Computed values

When a free-standing 1.16 nm thick (100) film of Ta [Im-3m] (7 atomic layers) is calculated with PBEsol + non-self-consistent spin-orbit coupling on rescaled r2SCAN geometries, the density of states at the Fermi level is 1.12 states/(eV atom).

When the Nb_Si defect in β-Si3N4 (lowest-energy structure taken separately for each charge) is calculated with HSE06 (remark: not checked against measurements), the relaxation volume (charge +1, Fermi level at the valence band top) is 8.9 Å³, the relaxation volume (charge +1, Fermi level at the conduction band bottom) is 11.2 Å³, the slope of the formation energy with tensile biaxial strain in the (001) plane (charge +1, Fermi level at the valence band top) is -183 meV/%, the slope of the formation energy with tensile strain under uniaxial stress along [100] (charge +1, Fermi level at the valence band top, minimum over orientations) is -91 meV/% and the slope of the formation energy with tensile strain under uniaxial stress along [100] (charge +1, Fermi level at the valence band top, maximum over orientations) is -26 meV/%.

When one NH3 molecule in hydrogenated amorphous silicon, with 10% H (modelled as H12Si108) (at one cell's bottleneck, in a ring of 17 Si atoms, centred 0.81 Å from the nearest atom of the undisturbed glass, closest contact H to H 1.64 Å) is calculated with rev-vdW-DF2 on r2SCAN+rVV10 geometries (remark: not checked against measurements; a learned potential made the glass; for the intact gas, which may also react with the glass), the barrier to permeation (highest point of the easiest path through the glass, relative to the free gas) is 1.05 eV and the barrier to diffusion (highest point of the easiest path through the glass, relative to the lowest site) is 1.96 eV.

When interstitial H in a stack of orthorhombic Hf0.5Zr0.5O2 between TiN(111) electrodes (1.8 Å from the electrode's outer plane at interface 2, 6.3×10¹³ per cm²) is calculated with HSE06 (remark: one site in one model; run without spin; not checked against measurements), the formation energy at the electrode's Fermi level (against H2 molecules) is -0.78 eV.

When the step from cyclo[CH(O)CHCHCHCH]* and O* (initial state) to cyclo[CCHCH(O)CHCH]* and OH* (final state) on the Ir(211) facet is calculated with rev-vdW-DF2 (remark: this method missed its lab check; a much lower path may exist), the activation barrier from the separately adsorbed reactants is 2.10 eV.

When the Cl_i defect in cubic LiAl [Fd-3m, cubic] is calculated with LAK + defect scattering theory (remark: not checked against measurements; a host atom left its site as it relaxed), the residual resistivity in the dilute limit is 189 μΩ cm per at.%.

We ran HSE06 on the (120) twin boundary in monoclinic ZrO2 (remark: not checked against measurements) and found that its grain boundary energy is 1.524 J/m².

When the gas-phase dissociative ionization e⁻ + MoMeCl → MoCl + CH3⁺ + 2 e⁻ is calculated with B2GP-PLYP-D3(BJ)//ωB97X-D3(BJ) (remark: not checked against measurements), the thermochemical threshold energy at 0 K is 12.10 eV.

We ran r2SCAN+rVV10 on the band of the O-H stretch of OH bonded to Hf (2 modes per cell) at the reacting site before the step Mo(CO)6 → Mo(CO)5* + CO on hydroxyl-terminated monoclinic HfO2(-111) with 2.3 terminal and 2.3 bridged OH per nm² (cell area 1.3 nm²) (remark: such values missed their lab check in r2SCAN+rVV10) and found that its harmonic wavenumber (intensity-weighted mean) is 3809 cm-1, its anharmonic wavenumber (Morse estimate) is 3623 cm-1 and its harmonic wavenumber with D in place of H is 2772 cm-1.

We ran r²SCAN on an O atom (bonded to 3 In; to 4 In without the defect; 3.24 Å from the defect) at an O vacancy holding one H (charge -1; as H on metal; the missing O was bonded to 3 In and 1 Ga; nearest metals Ga at 1.3 Å, In at 1.7 Å, In at 2.6 Å, In at 2.6 Å and In at 3.7 Å) in amorphous InGaO_x (In/Ga = 3/1) (remark: not checked against measurements; a learned potential made the glass; metals trap two of the electrons, and in HSE06 such forms are almost never as stable as charge +1; without the cell's charged background, about 0.2 eV higher per unit of positive charge; with the core hole its sign may differ) and found that its initial-state O 1s binding-energy shift (relative to its element's mean in the defect-free film) is -0.07 eV and its initial-state O 1s binding-energy shift (relative to the same atom without the defect) is -0.19 eV.

We ran PBE0-D3(BJ)//ωB97X-D3(BJ) on gaseous Ir(CO)(PMe3) (name: carbonyl(trimethylphosphine)iridium) (remark: not checked against measurements; includes a large, rough spin-orbit shift) and found that its adiabatic ionization energy is 6.65 eV, its vertical electron affinity is 0.38 eV and its adiabatic electron affinity is 0.86 eV.

We ran r2SCAN+rVV10 on rescaled rev-vdW-DF2 geometries on a single Pt_Mo defect on a site 2.3 Å under the stepped (321) surface of Mo (remark: the same calculation in rev-vdW-DF2 missed its lab check on pure metals) and found that its substitution energy (Pt taken from solid Pt, Mo returned to solid Mo) is 0.73 eV and its segregation energy (from the like site 4.0 Å deep, negative if this site is favored) is 0.43 eV.